Computed values

LDA predicts that RaHCl (P4/nmm, No. 129) has a reflectivity at 58.4 nm (TDDFT) of 18.2 %, a reflectivity at 30.4 nm (TDDFT) of 0.35 %, an absorption length at 58.4 nm (TDDFT) of 7.5 nm, an absorption length at 30.4 nm (TDDFT) of 144.0 nm and a ratio of the absorption depth at 30.4 nm to that at 58.4 nm of 19.2.

PBE linear response predicts that Rh₂FeAl (Fm3̄m, No. 225) (transition: Curie) has a Weiss constant θ from linear-response J_ij of 685 K and a linear-response magnon bandwidth W of 103 meV.

HSE predicts that K₂SiH₂F₄ (Imm2, No. 44) has a calculated smallest direct gap of 7.45 eV.

r²SCAN, for the best-conducting or the mean polarisation predicts that KSr₂Rh (P3̄m1, No. 164) has an energy ħω_pl of the lowest plasma resonance (highest-conductivity or mean polarisation) of 3.86 eV.

a learned potential, quasi-harmonic to first order, on a structure that the potential relaxed and DFT didn't gives Sr4LaRh6P6 (Im-3m) an α_c (300 K, MLIP) of 10.8 ppm/K.

r²SCAN predicts that Ca6SiN2Se (Imm2) has an electron effective mass m* of 0.38 m_0.

r²SCAN+U predicts that delafossite CuCoO₂ has a net magnetic moment μ of 0.00 μB/atom.

r²SCAN gives MgTaN2 (P63/mmc) a spectral width of the transparent region above the lowest plasmon frequency of 0.59 eV, a bandwidth of hyperbolic dispersion of 0.38 eV, a CIELAB chroma of 16, a L* colour parameter of 48, an a* value of -5 and a CIELAB yellow-blue coordinate b* of -15.

Boltzmann equation in PET-MAD, on a structure that the potential relaxed and DFT didn't gives LiNbO3-type magnesium titanate (R3c, No. 161) (temperature: 300) a direction-averaged lattice thermal conductivity at 300 K from the phonon BTE with a machine-learning interatomic potential of 13.17 W m⁻¹ K⁻¹, a highest principal lattice thermal conductivity at 300 K from the Peierls–Boltzmann equation with a machine-learned force field of 13.61 W m⁻¹ K⁻¹, a lowest principal lattice thermal conductivity (LTC) at 300 K from a phonon BTE calculation with a machine learning potential (MLP) of 12.29 W m⁻¹ K⁻¹, an anisotropy factor κ_lat(max)/κ_lat(min) at T = 300 K from the BTE with MLIP force constants of 1.11, a κ_L,avg (300 K, isotopically pure, BTE, MLIP) of 13.34 W m⁻¹ K⁻¹ and an average fractional linewidth Γ/ω at T = 300 K from the phonon BTE with an ML potential of 1.3 %. Experimentally, MgTiO3 (R-3) has a thermal conductivity of 6.7 W/(m K) (ceramic, 298 K, 1.7% porosity).

r²SCAN, from the optical spectrum predicts that Cr2B (Fddd) has a Drude plasma frequency of 2.17 eV.

perturbation theory for the dielectric response (r²SCAN) gives Na2PbS2 (P-3m1) a high-frequency relative permittivity used in polaron modelling of 5.75.

r²SCAN+rVV10 gives LiSrCuI4 (Pnma) a G of 6.1 GPa and a Young's modulus of 16.9 GPa.

HSE gives LaCuTeSe (P21/m) a calculated bandgap of 1.28 eV.

r²SCAN gives K2Zn3O4 (C2/c) an atomic volume of 14.5 A^3/atom.

r²SCAN+rVV10 gives PdAsPo (P2₁3, No. 198) a theoretical density of 9.68 g/cm^3, a decomposition energy (negative if stable) of 72 meV per atom, a cohesive energy per atom of 3.55 eV/atom and a N(E_F) of 0.46 per eV per atom.

r²SCAN gives Na2SO4 (C2) a total (electronic + ionic) dielectric constant of 5.8. Measurements on Na2SO4 (Fddd) find a static permittivity of 7.9 (298 K).

a calculation of effective masses (r²SCAN on HSE06's structure, without spin-orbit coupling) predicts that K₂RhInH₆ (R3̄m, No. 166) has a direction-averaged hole mass of 0.23 m_0, an electron DOS mass of 1.61 m_0, a minimum directional electron effective mass of 0.52 m_0, a m*_e along the heaviest axis of 0.93 m_0, an energy separation to the next conduction band at the CBM of 0.30 eV and a hole density-of-states effective mass of 0.59 m_0.

r²SCAN predicts that Tl₂SrF₄ (P3̄m1, No. 164) has a net magnetic moment μ of 0.00 μB/atom.

r²SCAN predicts that NbReSi (P6̄2m, No. 189) has a theoretical density of 11.45 g/cm^3, a decomposition energy (negative if stable) of 9 meV per atom, a cohesive energy per atom of 6.78 eV/atom and a N(E_F) of 0.70 per eV per atom.

r²SCAN predicts that K₃TlAl₄Te₈ (Cc, No. 9) has an enthalpy of formation of -0.86 eV/atom.

r²SCAN predicts that BaPb₂F₆ (Immm, No. 71) has an atomic volume of 18.1 A^3/atom.

r²SCAN gives Fe2P-type Pt₂Ge (P6̄2m, No. 189) an enthalpy of formation of -0.36 eV/atom.

HSE predicts that lead selenite (P2₁/m, No. 11) has a calculated smallest direct gap of 4.01 eV. Experiment gives PbSeO3 (P21/m) a band gap of 3.17 eV.

r²SCAN gives LiMg₂TcN₄ (Pc, No. 7) a calculated Kane energy E_P of the lowest direct interband transition of 0.03 eV.